optB88-vdW//r2SCAN+rVV10 gives tetrakis(dimethylamido)hafnium adsorbed on a full inhibitor layer of benzenethiol (bound by PhSH → C6H5S* + ½ H2; 2.0 per nm²) on W (110), bare (slab cell with a surface area of 1.48 nm²) (remark: not checked against measurements) an energy of molecular adsorption, with negative values meaning bound of -0.99 eV.
optB88-vdW//r2SCAN+rVV10 predicts that dicarbonyl(cyclopentadienyl)cobalt adsorbed on Mo (110), bare (slab cell with a surface area of 1.12 nm²) (remark: not checked against measurements; a structure isn't fully relaxed; the adsorbed molecule has a nearly broken bond) has an energy of molecular adsorption, with negative values meaning bound of -4.07 eV.